Computed values

We ran v2-sregTM on Nb2CN (P-6m2) and found that its density of states N(E) averaged over approximately EF ± 0.2 eV is 0.429 states/eV per atom.

When Ti2TaAl3 (Cmmm) is calculated with optB88-vdW, the density of states N(E) averaged over approximately EF ± 0.2 eV is 0.661 states/eV per atom.

We ran PBEsol on a (100)-oriented surface of Ta2Ni3 (P4/nmm) (film thickness 7.8 Å) and found that its density of states N(E) averaged over approximately EF ± 0.2 eV is 0.994 states/eV per atom.

We ran vdW-DF2 on the (100) surface of CaRuNiGa2 (I-4m2) (8.3 Å film) and found that its density of states N(E) averaged over approximately EF ± 0.2 eV is 0.532 states/eV per atom.

We ran PBEsol on a (11-20)-oriented surface of Ti4BiN2S (P-6m2) (film thickness 6.4 Å) and found that its density of states N(E) averaged over approximately EF ± 0.2 eV is 0.681 states/eV per atom.

When a (100) film of NbFe4B2 (≈8-Å-thick layer with the outermost Fe substituted by Os, indices in the ordered crystal's lattice basis) is calculated with MS-PBEl, the density of states N(E) averaged over approximately EF ± 0.2 eV is 0.940 states/eV per atom.

When a (110)-oriented surface of Ti2TaGe (P4/mmm) (film thickness 4.7 Å) is calculated with r2SCAN, the density of states N(E) averaged over approximately EF ± 0.2 eV is 1.280 states/eV per atom.

We ran HSE06 on the (10-11) surface of LaGa2Si2 (P-3m1) (13.0 Å film) and found that its density of states N(E) averaged over approximately EF ± 0.2 eV is 0.249 states/eV per atom.

When a (100)-oriented surface of Fe2Pd8Au (C2/m) (film thickness 13.2 Å) is calculated with r2SCAN, the density of states N(E) averaged over approximately EF ± 0.2 eV is 0.576 states/eV per atom and the maximum atom-resolved spin moment is 3.638 μ_B.

We ran GAM on TiAl8 (I4/mmm) and found that its density of states N(E) averaged over approximately EF ± 0.2 eV is 0.573 states/eV per atom.

We ran HISS+SOC on a (010)-oriented surface of La3Al4Ge2 (C2/m) (film thickness 4.3 Å) and found that its density of states N(E) averaged over approximately EF ± 0.2 eV is 0.430 states/eV per atom.

We ran HSE06 on the (100) surface of HfGeS (P4/nmm) (9.0 Å film) and found that its density of states N(E) averaged over approximately EF ± 0.2 eV is 0.222 states/eV per atom.